r2SCAN+rVV10//rev-vdW-DF2 gives the reaction Ru(tmm)(CO)3* → Ru(CO)3* + tmm* on Ru(0001) (tmm: trimethylenemethane) (remark: this method puts whole depositions too far uphill) a ΔE_rxn (species adsorbed separately) of -1.18 eV.